Computed values

crystal  symmetry  case  theory  remark  surface energy [J/m²]  experiment
SnGeSiN$_{4}$ (010) surface  P2$_{1}$/m, monoclinic  7.8 Å thick  SevenNet-l3i5 (machine-learned potential)  -  1.6  -
Cd2MnS3  Imm2  (010) surface, 18.1 Å film  PBE+U  doubtful: it includes the strain energy of another functional's geometry  0.4  -
TaW$_{6}$ intermetallic  Fmmm, orthorhombic  (010) surface, 9.0 Å thick  r2SCAN  -  3.4  -
indium gallium aluminum phosphide In$_{2}$Ga$_{2}$AlP$_{5}$  R3m, rhombohedral  (11$\bar{2}$0) surface, 6.0 Å thick  r2SCAN  doubtful: it includes the strain energy of another functional's geometry  0.8  -
Mg$_{2}$Zn intermetallic  P$\bar{6}$2m, hexagonal  (10$\bar{1}$0) surface, 9.3 Å thick  WC  doubtful: it includes the strain energy of another functional's geometry  0.9  -
LuNaSSe (100) surface  I4$_{1}$md, tetragonal  11.2 Å thick  r2SCAN+SOC  doubtful: it includes the strain energy of another functional's geometry  0.4  -
yttrium scandium aluminum nitride YScAlN$_{3}$  P3m1, trigonal  (11$\bar{2}$0) surface, 6.3 Å thick  LDA  -  2.2  -
anhydrite (calcium sulphate)  Cmcm, orthorhombic  (100) surface, 7.0 Å thick  LDA  -  0.4  -
GeSiO4  Pc  (010) surface, 7.1 Å film  SevenNet-0 (machine-learned potential)  -  1.4  -
hafnium zirconium nitride HfZrN$_{2}$  P$\bar{6}$m2, hexagonal  (11$\bar{2}$0) surface, 7.9 Å thick  PET-OMat-S (machine-learned potential)  -  1.9  -
GeSi$_{3}$C$_{3}$Sn (11$\bar{2}$0) surface  P3m1, trigonal  6.8 Å thick  r2SCAN  doubtful: it includes the strain energy of another functional's geometry  1.0  -
B2 MgAg  Pm-3m  (110) surface, 13.9 Å film  PBEsol  -  1.0  -
BiSeCl (bismuth selenide chloride)  Pnma, orthorhombic  (001) surface, 15.6 Å thick  LDA  doubtful: it includes the strain energy of another functional's geometry  0.1  -
titanium nickel silicide TiNiSi$_{2}$  Pmmn, orthorhombic  (100) surface, 7.7 Å thick  LDA  doubtful: it includes the strain energy of another functional's geometry  1.6  -
γ-lithium metaaluminate (001) surface  -  7.8 Å thick  PET-MAD-S 1.6 (machine-learned potential)  -  1.8  -
Al (aluminium)  -  (311) surface, 6.1 Å thick  PBEsol  -  1.1  Al (Fm-3m): mean surface energy 0.98 J/m² (solid-vapor surface)
Ca$_{2}$NH (dicalcium nitride hydride)  P$\bar{3}$m1, trigonal  (10$\bar{1}$0) surface, 15.0 Å thick  vdW-DF-C09  -  1.2  -
Fe$_{4}$Co intermetallic  C2/c, monoclinic  (001) surface, 6.6 Å thick  r2SCAN  doubtful: it includes the strain energy of another functional's geometry  3.9  -
Ti$_{3}$CN$_{2}$ (10$\bar{1}$0) surface  P$\bar{3}$m1, trigonal  5.2 Å thick  revPBE  doubtful: it includes the strain energy of another functional's geometry  3.0  -
titanium tungsten oxide TiWO$_{4}$  I$\bar{4}$m2, tetragonal  (100) surface, 7.8 Å thick  optB86b-vdW+U  doubtful: it includes the strain energy of another functional's geometry  1.2  -
Ag$_{2}$GeS$_{3}$ (010) surface  Cmc2$_{1}$, orthorhombic  3.5 Å thick  PET-MAD-S 1.6 (machine-learned potential)  -  0.3  -
tetragonal zirconium oxide (100) surface  -  7.2 Å thick  PBE  doubtful: it includes the strain energy of another functional's geometry  0.9  ZrO2 (tetragonal, P42/nmc): mean surface energy 0.9 J/m² (powder, nanostructure, surface enthalpy, nanocrystalline, area from XRD crystallite size, oxide melt solution calorimetry)
Cd$_{2}$SeTe (11$\bar{2}$0) surface  P3m1, trigonal  4.5 Å thick  LDA  -  0.3  -
hexagonal close-packed zirconium (11$\bar{2}$0) surface  -  6.5 Å thick  PBEsol  doubtful: it includes the strain energy of another functional's geometry  2.0  Zr (α (hcp), P63/mmc): mean surface energy 1.9 J/m²
orthorhombic perovskite strontium zirconium oxide (001) surface  Pnma, orthorhombic  5.8 Å thick  rigid-ion Morse (force field)  doubtful  1.7  -
indium gallium aluminum arsenide In$_{2}$Ga$_{2}$AlAs$_{5}$  R3m, rhombohedral  (11$\bar{2}$0) surface, 4.2 Å thick  r2SCAN  doubtful: it includes the strain energy of another functional's geometry  0.5  -
cesium cadmium phosphide CsCd$_{4}$P$_{3}$  R$\bar{3}$m, rhombohedral  (11$\bar{2}$0) surface, 4.3 Å thick  PET-OMAD-S (machine-learned potential)  -  0.4  -
Pt2Mo-type MoNi$_{2}$ (110) surface  -  4.2 Å thick  PBEsol  -  2.5  -
half-Heusler ScNiSb  F-43m  (110) surface, 6.4 Å film  PBEsol+U  doubtful: it includes the strain energy of another functional's geometry  1.6  -
Cd (cadmium metal)  Fm$\bar{3}$m, cubic  (111) surface, 7.6 Å thick  PBEsol  doubtful  0.5  Cd (phase not stated): mean surface energy 0.67 J/m² (573 K)
half-Heusler niobium iron antimonide (110) surface  -  16.8 Å thick  r2SCAN  doubtful  2.1  -
lautite (CuAsS)  -  (100) surface, 22.5 Å thick  r2SCAN  -  0.5  -